DFT results

Q: What does HSE06 give for O vacancy with added N near the amorphous SiO₂/amorphous InGaZnO₄ interface (model 2) (a-SiO₂ side of interface 2, d = 0.5 Å) (remark: one site in one model; includes a wider rearrangement of the stack; this method missed its lab check)?
A: The transition level above valence band of amorphous InGaZnO4 (+3/+2) is 1.53 eV and the transition level above valence band of amorphous InGaZnO4 (0/-1) is 2.20 eV.